First-principles data

We ran SCAN on Fe5Ge in P-3m1 (on the lattice of Fe5Sn) and found that its density of electronic states g(E) within roughly 0.2 eV on either side of the Fermi level is 0.601 states/eV per atom, its spin polarisation near the Fermi level is -39.44 % and its maximum site-projected spin moment is 2.834 μB.
When Ca$_2$MnCrF$_{10}$ in P-1 (at 6 GPa) is calculated with r2SCAN meta-GGA, the maximum site-projected spin moment is 3.686 μB.
We ran DFT-LDA on C4H2N10O7 in Pc (at 1.5 GPa) (remark: doubtful) and found that its m$_h$* (harmonic average over directions) is 2.954 m_e.
We ran r²SCAN+rVV10 on C$_{12}$H$_{36}$Cl$_{12}$O$_6$S$_6$Tc$_3$ in P-1 (at 3 GPa) (remark: without LO-TO splitting) and found that its highest Γ-point phonon frequency is 3210 cm^-1.
We ran PET-OMAD-S (machine-learned potential) on Ti6Y2N in P-3m1 and found that its heat of formation is -0.32 eV per atom.
We ran EAM (force field) on Ta$_4$Co$_3$ in P6/mmm and found that its bulk modulus B$_0$ is 154 GPa.
When CsTaBr$_3$ in P6$_3$/mmc is calculated with GGA-PBEsol, the heat of formation is -1.10 eV per atom.
We ran r2SCAN meta-GGA on Hf$_2$VWNi$_2$Si$_6$ in Cm and found that its average distance from the V site to its 10 nearest neighbors is 2.558 Å.